Compound	Symmetry	Functional	Remark	Result
HfRu3N4	#221	LDA	doubtful: it includes the strain energy of another functional's geometry	enthalpy of formation -0.2 eV/atom
ScZrNi2	#225	PBEsol	-	crystallographic density Dx 6.759 g/cm³; avg. NN distance rNN 2.725 Å; lattice parameter along the a axis 6.293 Å; average distance from the Ni site to its 8 nearest neighbors 2.725 Å
SnHgSeTe	Pmc21	optB88-vdW	without LO-TO splitting	highest optical phonon frequency at Γ 159 cm⁻¹
ordered NaAlSe1.5S0.5	#1	MN12-SX	-	calculated energy band gap 3.7 eV